DFT results

PBEsol predicts that CuBa$_{2}$O$_{2}$Cl [R$\bar{3}$m] (uniaxial strain ∥ [0001]: +1.5%, transverse dimensions constant) has a mean NN distance of 2.299 Å, a shortest Cl–neighbor distance in the first coordination shell of 3.317 Å and a maximum distance from Cl to its first-shell neighbors of 3.317 Å.
PBEsol predicts that Al3P2As [I-4m2] (on the lattice of Ga3P2As) has a mean NN distance of 2.376 Å and an average of the 4 shortest interatomic distances from the Al site of 2.386 Å.
r2SCAN gives hexagonal LiI (+4.5% shear deformation between [11$\bar{2}$0] and [0001]) (remark: doubtful: the cells may differ in a second way, such as a distortion that only some of them made, so their differences needn't come from the stated change) a mean NN distance of 2.759 Å, a shortest I–neighbor distance in the first coordination shell of 2.759 Å and a maximum distance from I to its first-shell neighbors of 2.777 Å.
PBEsol predicts that InAlN2 [R3m] (on the lattice of GaAlN2) has a mean NN distance of 1.872 Å and an average of the 4 shortest interatomic distances from the In site of 2.003 Å.
r2SCAN gives GaBAs$_{2}$ [R3m] ((0001) biaxial strain, ε$_{∥}$ = -2.25%, ε$_{⊥}$ = 0) a mean NN distance of 2.155 Å, a shortest As–neighbor distance in the first coordination shell of 2.059 Å and a maximum distance from As to its first-shell neighbors of 2.416 Å.
PBEsol predicts that VWN$_{2}$ [P$\bar{6}$m2] (using the TaVN$_{2}$ cell parameters) has a mean NN distance of 2.130 Å and an average of the 6 shortest interatomic distances from the W site of 2.158 Å.
PBEsol predicts that MgPd [Pm$\bar{3}$m] (using the PdIn cell parameters) has a mean NN distance of 2.812 Å and an average of the 8 shortest interatomic distances from the Mg site of 2.812 Å.
PBEsol predicts that InGaN$_{2}$ [I$\bar{4}$2d] (using the ScInN$_{2}$ cell parameters) has a mean NN distance of 2.084 Å and an average of the 4 shortest interatomic distances from the Ga site of 2.035 Å.
PBE+D3(BJ) predicts that berndtite (SnS$_{2}$) [P$\bar{3}$m1] ((0001) biaxial strain, ε$_{∥}$ = -3%, ε$_{⊥}$ = 0) has a mean NN distance of 2.551 Å, a shortest S–neighbor distance in the first coordination shell of 2.551 Å and a maximum distance from S to its first-shell neighbors of 2.551 Å.
PBEsol predicts that SnAgMg [F$\bar{4}$3m] (using the MgCuSn cell parameters) has a mean NN distance of 2.665 Å and an average of the 8 shortest interatomic distances from the Ag site of 2.665 Å.
r2SCAN predicts that Cu3VSe4 [I-43m] has a mean NN distance of 2.458 Å, a lattice parameter a of 6.605 Å and an average of the 4 shortest interatomic distances from the Cu site of 2.725 Å.
PBEsol predicts that CuSc [Pm$\bar{3}$m] (using the ScAu cell parameters) has a mean NN distance of 2.908 Å and an average of the 8 shortest interatomic distances from the Cu site of 2.908 Å.
PBEsol gives Ti$_{4}$CN$_{2}$ [I4/mmm] (using the Hf$_{4}$CN$_{2}$ cell parameters) a mean NN distance of 2.181 Å and an average first-shell bond length around the Ti site of 2.247 Å.
PBEsol gives Al$_{2}$RhLi [Fm$\bar{3}$m] (using the LiRhGa$_{2}$ cell parameters) a mean NN distance of 2.594 Å and an average of the 8 shortest interatomic distances from the Al site of 2.594 Å.
PBEsol gives wurtzite AlN ((0001) biaxial strain, ε$_{∥}$ = +4.5%, ε$_{⊥}$ = 0) a mean NN distance of 1.937 Å, a shortest Al–neighbor distance in the first coordination shell of 1.937 Å and a maximum distance from Al to its first-shell neighbors of 1.960 Å.
PBEsol predicts that Li2CN2 [I4/mmm] (+3% biaxial strain in the (001) plane, other dimensions held) has a mean NN distance of 1.584 Å, a shortest N–neighbor distance in the first coordination shell of 1.238 Å and a maximum distance from N to its first-shell neighbors of 1.238 Å.